First-principles data

| formula | space group | case | method | remark | result |
|---|---|---|---|---|---|
| B(OH)2-OSi(OH)3 + OH⁻ reaction in water (B–O cleavage, borosilicate glass cluster model) | - | associative pathway, 6 additional explicit waters, etchant concentration 1 mol/L | PBE0-D3(BJ)/SMD//B3LYP-D4 | this method missed its lab check | Gibbs energy of the reactant complex relative to the separated reactants (25 °C) -34.7 kJ/mol; Gibbs energy of the first transition state relative to the separated reactants (B-O forms, 25 °C) 4.8 kJ/mol; Gibbs energy of the first intermediate relative to the separated reactants (adduct, 25 °C) -4.6 kJ/mol; Gibbs energy of the second transition state relative to the separated reactants (2 H transfers, 25 °C) -2.8 kJ/mol; Gibbs energy of the second intermediate relative to the separated reactants (adduct, 25 °C) -35.2 kJ/mol; Gibbs energy of the third transition state relative to the separated reactants (B-O breaks, 25 °C) 6.0 kJ/mol |
| monoclinic HfO2 | - | defect pair of a substitutional sulfur impurity at the oxygen site and a substitutional sulfur impurity at the oxygen site (SO–SO), charge +1, spin 1/2, on the O site with 3 Hf at a mean 2.08 Å and the O site with 3 Hf at a mean 2.08 Å, about C1 symmetry, nucleus: O with 3 Hf at 2.08 to 2.12 Å, 2.6 Å from the atom with the most spin | PBEsol on HSE06 geometries | this charge is never the stable one | isotropic ¹⁷O hyperfine coupling a -12.8 MHz; axial ¹⁷O hyperfine coupling b (A∥ = a + 2b) -6.96 MHz; quadrupole coupling eQVzz/h of ¹⁷O -0.93 MHz; net spin on the atom (in its Voronoi cell) 0.046 electrons |
| CH3 adsorbed on the Ir(211) surface precovered with 12.8 × 10^14 F atoms/cm² | - | simulation cell of 1.09 nm² in the surface plane | rev-vdW-DF2 | the layer rearranges into a higher form than its reference, and a lower one may exist | shortest bond from adsorbate C to surface Ir 2.14 Å; shortest bond from adsorbate H to surface Ir 1.95 Å; longest C-H bond length within the adsorbate 1.16 Å |
| single N2 molecule + free-standing monolayer h-BN with a 4-atom pore (an N and its three first neighbours missing) and 6 rim atoms each terminated by one H | - | - | rev-vdW-DF2 on r2SCAN+rVV10 geometries | r2SCAN+rVV10 missed its lab check on the few such cases measured | adsorption energy (in its physisorption well, negative if bound) -0.152 eV |
| 4H-SiC | P63mc | N on C's site next to O on C's site, on the hexagonal site of C and the hexagonal site of C, net spin 1 μB at charge +2 and 0 μB at charge +1, in a metastable form at charge +1 | DD-r2SCAN | the pair isn't bound at some charges | mass-weighted displacement ΔQ between the charge states (+2/+1) 2.42 amu^½ Å; largest displacement of an atom between the charge states (+2/+1) 0.26 Å |
| AlOs | Pm-3m, #221 | vacancy-mediated migration of vanadium, from substitutional V on the Os sublattice plus an Os vacancy, the most stable pair having V on an Al site | PBEsol on r2SCAN geometries | not checked against measurements; the host rearranges differently round the pair and the lone vacancy | solute-vacancy binding energy (positive if they attract) 0.61 eV |
| SiCl3OC(CH3)(CHC(CH3)(O))(ads) → SiCl2OC(CH3)(CHC(CH3)(O))(ads) + Cl(ads) on CoSi2(110) (Co/Si-terminated) | - | - | optB88-vdW//rev-vdW-DF2 | the same calculation in rev-vdW-DF2 missed its lab check; DFT didn't follow the whole path | energy of the transition state relative to the gas-phase reactant -1.40 eV |
| hydroxylated monoclinic ZrO2(-111), with 4.5 bridging OH per nm² | - | Zr atom (in C9H17N2O3Zr; bonded to 2 N and 5 C, and to 2 O of the surface) of the adsorbed product of the step O-Zr(C5H5)(NMe2)2* + O3 → O-Zr(C5H5)(NMe2)(NMeCH2-OOOH)* (earlier: ZrCp(NMe2)3 binds at O-H and loses NMe2 as HNMe2), coverage 0.75 per nm² | PBEsol ΔSCF on r2SCAN+rVV10 geometries | not checked against measurements; the product may have lower forms; less sure for a transition metal in a compound | core-level Zr 3d5/2 binding-energy shift (relative to Zr bonded to 3 N and 5 C in gaseous ZrCp(NMe2)3) 0.30 eV |
| trigonal YOF | - | substitutional arsenic impurity at the oxygen site (AsO) | DD-RSH-CAM | the host's gap may be too wide; this method missed its lab check | transition level above valence band (+5/+3) 4.02 eV; transition level below conduction band (+5/+3) 4.51 eV; transition level above valence band (+3/+1) 4.32 eV; transition level below conduction band (+3/+1) 4.21 eV |
| reaction [B(C2H3O2)(OH)2] + H2O ⇌ [B(C2H3O2)(OH)3]⁻ + H⁺ in aqueous solution | - | ligand, in any protonation state: acetate | ωB97M-V/C-PCM//B3LYP-D4 with no outer waters and a literature proton hydration energy | the same calculation in ωB97M-V/SMD missed its lab check | pKa at 25 °C 6.3 |
| Hf at the coincidence interface of Cu(111) with Ti-terminated TiN(111) | - | one solute atom per 0.66 nm², matched at 4:3 surface cells, rotated by 30°, TiN strained by -2.4% and -2.4% | r²SCAN | not checked against measurements; an idealized interface, with no sites tried inside the TiN | segregation energy from a substitutional site in bulk Cu (negative if bound) (most stable site) -0.05 eV |
| alpha-Al2O3 | R-3c, #167 | defect pair of a substitutional carbon impurity at the oxygen site and a substitutional silicon impurity at the aluminum site (CO–SiAl), charge 0, spin 1/2, about C1 symmetry, nucleus: Al with 5 O at 1.88 to 2.02 Å and 1 C at 1.92 Å, 1.92 Å from the atom with the most spin | HSE06 | the isotropic part lacks core polarization | isotropic ²⁷Al hyperfine coupling a -18.8 MHz; axial ²⁷Al hyperfine coupling b (A∥ = a + 2b) 2.75 MHz |